Simulation summary

PET-OMAD-S (machine-learned potential) gives LiIrGa2 (space group Fm-3m) (at 12 GPa) (remark: without LO-TO splitting) a maximum zone-center phonon frequency (no LO-TO splitting) of 415 cm-1. PBEsol gives SrZnSbF (space group P4/nmm) (remark: without LO-TO splitting) a maximum zone-center phonon frequency (no LO-TO splitting) of 259 cm-1. vdW-DF-C09 gives InBPSb (space group R3m) (remark: without LO-TO splitting) a maximum zone-center phonon frequency (no LO-TO splitting) of 679 cm-1. SevenNet-l3i5 (machine-learned potential) predicts that IrPtNiAl3 (space group P4mm, tetragonal) (remark: without LO-TO splitting) has a maximum zone-center phonon frequency (no LO-TO splitting) of 385 cm-1. LDA predicts that InBP2 (space group P-4m2, tetragonal) (remark: without LO-TO splitting) has a maximum zone-center phonon frequency (no LO-TO splitting) of 644 cm-1. PBE predicts that antifluorite Be2B (space group Fm-3m, cubic) (remark: without LO-TO splitting) has a maximum zone-center phonon frequency (no LO-TO splitting) of 690 cm-1. MACE-MPA-0 (machine-learned potential) predicts that PtAgCu2 (space group I-4m2, tetragonal) (remark: without LO-TO splitting) has a maximum zone-center phonon frequency (no LO-TO splitting) of 192 cm-1. PBEsol predicts that WSiC2 (space group P-4m2, tetragonal) (remark: without LO-TO splitting) has a maximum zone-center phonon frequency (no LO-TO splitting) of 717 cm-1.